When Ga on Si's site near the interface of amorphous SiO2 on amorphous InGaZnO4 (model 2) (5.7 Å into the amorphous SiO2 from interface 1, at a site bonded to 4 O) is calculated with HISS (remark: one site in one model; the same calculation in HSE06 missed its lab check), the E_t − E_v (0/-1), a-InGaZnO4 is 0.72 eV.